DFT results

Compound & Case & Functional & r(As-As), bond formed, in the product geometry [angstrom] \\
\hline
otherwise bare AlAs(110) & reaction AsH2* + H* → AsH* + H2(g) (elimination from an adsorbed fragment; the group's H leaves with the other site's H, and its As atom bonds to that site) at two bonded surface atoms (Al-AsH2 and As-H), 1.36 nm² cell & r2SCAN+rVV10 & 2.59 \\